DFT results

| Compound | Symmetry | System | Functional | out-of-plane strain normal to (0001) [%] |
|---|---|---|---|---|
| ordered Ge₀.₅Si₄.₅C | P3m1, trigonal | +1.5% biaxial strain in the (0001) plane | DFT (PBE) | -0.570 |
| europium digermanide (EuGe₂) | P6/mmm, hexagonal | +1% biaxial strain in the (0001) plane | DFT (LDA) | -0.574 |
| ordered In₀.₅Ga₀.₅Sb | P3m1, trigonal | +2% biaxial strain in the (0001) plane | DFT (PBEsol) | -1.049 |
| ordered NbSe₁.₅Te₀.₅ | P3m1, trigonal | +2% biaxial strain in the (0001) plane | PBE+D3(BJ) | -1.063 |